## otherwise H-passivated (110) surface of Si, band of the rock of GeH3 bonded to Ge (2 modes per cell) at the reacting site after the step Ge2H6(g) → GeH3* + GeH3* (at two bonded surface atoms (bare Si and bare Ge)), simulation cell of 1.3 nm²
DFT-PBEsol results
remark: not checked against measurements; the product may have lower forms
IR band intensity per simulation cell (electric field along the surface normal): 0.7 km/mol

## α-cristobalite SiO$_{2}$(101) surface with 4.9 single silanol groups per nm², band of the Hf-O stretch of O bonded to Hf and Zn (mixed with the Zn-O stretch of O bonded to Hf and Zn; Si-O stretch of OH bonded to Si; one mode per cell) at the reacting site after the step Zn-O-H* + HfCl4 → Zn-O-HfCl3* + HCl (earlier: ZnMe2 binds at O-H and loses Me as CH4, then H2O replaces the grafted group's Me with OH, releasing CH4), simulation cell of 1.6 nm²
DFT-PBEsol results
remark: not checked against measurements; the product may have lower forms
IR band intensity per simulation cell (electric field along the surface normal): 53 km/mol

## β-Si$_{3}$N$_{4}$(0001) with NH$_{2}$ and NH coverages of 6.0 and 6.0 nm⁻², band of the free N-H stretch of hydrogen-bonded NH2 bonded to Hf and Si (one mode per cell) at the reacting site after the step N-HfCl2(NH2)* + NH3 → N-HfCl(NH2)2* + HCl (earlier: HfCl4 binds at N-H and loses Cl as HCl, then NH3 replaces the grafted group's Cl with NH2, releasing HCl), simulation cell of 1.5 nm²
DFT-PBEsol results
remark: not checked against measurements; the product may have lower forms
IR band intensity per simulation cell (electric field along the surface normal): 8.9 km/mol

## OH-covered monoclinic HfO$_{2}$($\bar{1}$11) (2.3 terminal OH nm⁻², 2.3 bridging OH nm⁻²), band of the antisymmetric Hf-O stretch of O bonded to three Hf and W (mixed with the Hf-F stretch of F bonded to Hf and W; one mode per cell) at the reacting site after the step O-H* + WF6 → O-WF5* + HF, simulation cell of 1.3 nm²
DFT-PBEsol results
remark: not checked against measurements; other bonds also changed, which the equation doesn't show; the product may have lower forms
IR band intensity per simulation cell (electric field along the surface normal): 1.5 km/mol

## amorphous InGaZnO$_{4}$ with 6.9 OH/nm², band of the bend of OH bonded to Ga and In (one mode per cell) at the reacting site after the step O-H* + O-SiH2(NHtBu)* → (O)2SiH2* + tBuNH2 (earlier: SiH2(NHtBu)2 binds at O-H and loses NHtBu as tBuNH2), simulation cell of 1.2 nm²
rev-vdW-DF2 results
remark: not checked against measurements; one small patch, and a learned potential made the glass; the product may have lower forms
IR band intensity per simulation cell (electric field along the surface normal): 0.0 km/mol

## Ir(111) + 1/4 ML O (fcc hollows, 2×2), band of the bend of CH bonded to two C and Ir (mixed with the C-C stretch of CH bonded to two C and Ir; the 2nd highest in wavenumber of 6 such; one mode per cell) at the reacting site after the step RuCp2 → Ru(C5H5)* + C5H5*, simulation cell of 1.0 nm²
rev-vdW-DF2 results
remark: not checked against measurements; the product may have lower forms
IR band intensity per simulation cell (electric field along the surface normal): 0.1 km/mol

## pristine Ge(100) in the p(2×2) asymmetric-dimer structure, band of the Mo-Ge stretch of Ge bonded to three Ge and Mo (mixed with the motion of the slab's own bonds; one mode per cell) at the reacting site after the step MoO2Cl* → MoO2* + Cl* (earlier: MoO2Cl2 dissociates at its bond to Cl), simulation cell of 1.3 nm²
DFT-PBEsol results
remark: not checked against measurements; the product may have lower forms; rough, from few k-points
in-plane IR intensity per cell (x + y): 2.4 km/mol

## otherwise H-covered 3C-SiC(001)-2×1, band of the Si-H stretch of SiH bonded to two C and Si (one mode per cell) beside the reacting site before the step C2H2(g) → C2H2* (at the two atoms of one dimer (bare Si and bare Si)), 1.5 nm² cell
rev-vdW-DF2 results
remark: not checked against measurements
IR band intensity per simulation cell (electric field along the surface normal): 6.8 km/mol

## Mo(110) (clean), band of the antisymmetric C-H stretch of CH3 bonded to O (2 modes per cell) at the reacting site before the step OMe* + H* → MeOH (earlier: MeOH dissociates at a bond to H), simulation cell of 1.1 nm²
DFT-PBEsol results
remark: not checked against measurements
IR band intensity per simulation cell (electric field along the surface normal): 0.1 km/mol

## Ru(0001) (clean), band of the skeletal bend at C bonded to Ni, O and Ru (mixed with the skeletal bend at Ni bonded to three C and three Ru; the lower in wavenumber of 2 such; one mode per cell) at the reacting site after the step Ni(CO)4 → Ni(CO)3* + CO*, simulation cell of 1.0 nm²
DFT-PBEsol results
remark: not checked against measurements; the product may have lower forms
IR band intensity per simulation cell (electric field along the surface normal): 0.0 km/mol